At the PBE+U level, NaMnMo2O8 in C2/c shows a formation energy of -2.07 eV per atom.